LC-ωPBE-D3(BJ)/SMD//B3LYP-D4 gives the aqueous Si–H cleavage reaction between HF and Si(OSiH$_3$)$_2$(SiH$_3$)-H (a molecular model of the native oxide layer on Si) (with 3 extra explicit water molecules and 1 M etchant, via an associative route) (remark: this method missed its lab check) a ΔG‡ at 25 °C (maximum rise in G from the reactants or any prior minimum) of 83.3 kJ/mol and a log10 k (Eyring, per bond, k in s⁻¹, 25 °C, 1 M etchant) of -1.8.
r²SCAN-D4//PBE0-D3(BJ) predicts that the gas-phase reaction GaMe3(OMe2) → GaMe3 + Me2O (remark: this method missed its lab check) has a bond dissociation enthalpy (BDE) at 298 K of 52.3 kJ/mol.